Computed values

[r2SCAN] K2PtP2 (Cmcm): average volume per atom = 24.6 Å^3/atom
[r2SCAN+rVV10] Ag1 Al1 Ge1 Se4 (I-4, No. 82): ΔH_f = -0.50 eV atom⁻¹
[PBEsol] In4 Sr1 (I4/mmm, No. 139), wavelength: 633, thickness: 10: chroma in the L*a*b* color space = 5, fraction of incident solar radiation absorbed by a flat surface = 33 %, visible light transmittance of a 10 nm thick film = 12 %, spectral bandwidth of optical hyperbolicity = 0.20 eV
[HSE06] F8 Hg2 Na1 Ta1 (P-31c, No. 163): calculated minimum direct band gap = 5.74 eV, D_calc = 4.94 g/cm^3